Q: What does DD-PBE0 + transition-state theory with r2SCAN prefactors give for oxygen vacancy in 10:1:1 amorphous In-Ga-Zn oxide (In:Ga:Zn cation ratio) (N = 177 atoms, sample 7) (remark: a learned potential made the glass; not checked against measurements; the highest saddle's energy is only estimated; corrected for the glass's own relaxation)?
A: The log₁₀(D / cm² s⁻¹) at 300 °C for E$_F$ = E$_{CBM}$, including trapping at q = 0 is -12.4 and the log₁₀(D / cm² s⁻¹) at 400 °C for E$_F$ = E$_{CBM}$, including trapping at q = 0 is -10.9.

Task: estimate the scalar-relativistic r2SCAN result for the isolated neutral F–Nb diatomic system (lowest-energy state found, ratio of the interatomic potential to the unscreened nuclear repulsion) (remark: not checked against measurements).
Answer: screening function at r = 1.1 Å 0.00534, screening function at r = 1.2 Å 0.00304, screening function at r = 1.3 Å 0.00138, screening function at r = 1.4 Å 0.000187, screening function at r = 1.5 Å -0.000669 and screening function at r = 1.6 Å -0.00130

Q: What does PBEsol on r2SCAN geometries give for Ti-site Na in amorphous Ti$_{42}$C$_{17}$N$_{41}$ (average over sites) (remark: not checked against measurements; a learned potential made the glass)?
A: The substitution energy relative to bulk Na and bulk Ti is 4.08 eV.

Task: estimate the rev-vdW-DF2 on r2SCAN+rVV10 geometries result for one hafnium atom on free-standing monolayer 1H-MoSe$_2$ with one molybdenum vacancy (remark: the same calculation in r2SCAN+rVV10 missed its lab check).
Answer: adsorption energy at the most stable site, relative to the isolated atom (positive = bound) 12.66 eV, ΔE$_{TS}$ for atom permeation, referenced to the gas-phase atom -6.23 eV, energy relative to an adatom on the pristine sheet at its deepest site -10.55 eV and energy at the through-sheet saddle point with respect to an adatom on the defect-free sheet -4.13 eV

Q: What does HSE06 on r2SCAN geometries give for an O atom (bonded to 3 In and 1 Ga; to 2 In and 1 Ga without the defect; 3.60 Å from the defect) at interstitial H (charge +1; as a hydroxyl; nearest metals In at 2.7 Å, Zn at 2.8 Å, In at 2.8 Å, In at 3.1 Å and In at 3.1 Å) in amorphous InGaZnO$_4$ cooled from the melt at 270 K/ps (remark: such values missed their lab check; a learned potential made the glass; includes a lasting rearrangement of the glass)?
A: The ¹⁷O C_Q is -3.18 MHz.

Task: estimate the RPBE on rescaled r2SCAN geometries result for a free-standing [100] nanowire (d = 0.91 nm) of nickel monoaluminide (space group Pm-3m) (periodic Al$_8$Ni$_8$ cell of 16 atoms, current parallel to the wire, at 300 K) (remark: not checked against measurements; functionals differ widely on its moments).
Answer: conductance in the ballistic limit 11.1 G₀, ballistic electrical conductance divided by cross-section area 1.27 ×10¹⁵ S/m², ballistic conductance per unit area normalised by its bulk value 1.31 and (σ/τ)/(σ/τ)_bulk at equal constant τ 0.750

Q: What does PBEsol give for a monovacancy at the hcp-Ru(11-21) surface (without surface reconstruction) (remark: not checked against measurements; this ideal face wouldn't be stable in equilibrium)?
A: The formation energy, with the bulk as the reference state is 0.15 eV.

Task: estimate the transition-state theory on ωB97M-V//r2SCAN+rVV10 result for chlorotrimethylsilane adsorbed on a-SiO$_2$ (4.1 OH/nm²) (at a gas pressure of 10 Pa, in a 1.45 nm² simulation cell) (remark: not checked against measurements; one patch of a glass that a learned potential made; the slab has a lower form).
Answer: log10(θ) at adsorption-desorption equilibrium for the intact molecule, 250 °C, reactions ignored -4.6

Task: estimate the r2SCAN+rVV10 result for a short-circuited RhAl(110)/Hf$_{0.5}$Zr$_{0.5}$O$_2$(001)/RhAl(110) capacitor with a ferroelectric Pca2_1 film (8 cation planes in the ordered alloy film, lattice mismatch taken up by straining the CsCl-type RhAl, sharp-interface monodomain model, polarization relative to the cubic fluorite parent) (remark: not checked against measurements).
Answer: out-of-plane internal field E$_{int}$ in the film (positive if parallel to the polarization) 2.4 MV/cm

Q: What does r2SCAN give for a random hcp Ru0.833Rh0.167 alloy?
A: The cell parameter a is 2.704 Å, the lattice constant c is 4.273 Å, the average Rh-Rh bond length is 2.694 Å, the average rhodium-ruthenium bond length is 2.682 Å and the average Ru-Ru bond length is 2.672 Å.

Q: What does r2SCAN+rVV10 give for an O atom (bonded to 2 Si of the surface) of reacted H2O2 (split into H2O (with no bond to the surface) and O (on Si)) on dimerized Si(100) (2×1) fully covered by NH$_2$/H pairs, one per dimer, with the NH$_2$ groups in line along one side of the row (adsorption density 0.85 nm⁻²) (remark: other products may be lower)?
A: The d(O–Si_surf) is 1.66 Å and the height above the topmost non-hydrogen atom of the adsorbate-free surface is -1.0 Å.

Task: estimate the rev-vdW-DF2 result for an antiparallel bilayer of MoSe2 in AbA CbC stacking (bottom-up stacking notation, uppercase anions) (remark: not checked against measurements).
Answer: in-plane rigid-layer mode frequency 12.8 cm-1 and interlayer breathing mode frequency in the rigid-layer approximation 27.1 cm-1